Calculated properties

Crystal, Symmetry, Case, Theory, Remark, Result
tetragonal ordered In0.25Ga0.5Al0.25As, "I-42m, #121", "Pb substitutional on Ga, site fraction 1/10", r²SCAN, -, lattice parameter a 5.824 angstrom; lattice parameter c 11.63 angstrom; average nearest-neighbor distance at the 4-coordinate dopant site 2.765 angstrom; volume change per atom 2.297 %
monoclinic Cu2BiO4, "C2/c, #15", "Si substitutional on Bi, site fraction 1/4", r²SCAN, -, density of states within about 0.4 eV of the Fermi energy 0.230 states/eV per atom; spin polarization near the Fermi level -39.48 %; net magnetic moment of the simulation cell (spin only) 3 Bohr magnetons; largest local spin magnetic moment μ_spin 0.593 Bohr magnetons
tetragonal YPd2Ge2, "I4/mmm, #139", -, SCAN+rVV10, doubtful: it includes the strain energy of another functional's geometry, ΔE_f -0.94 eV atom⁻¹
orthorhombic Hf6CoPd2(010) surface, "Amm2, #38", film thickness 6.9 Å, r²SCAN, -, γ_surf 1.62 J/m^2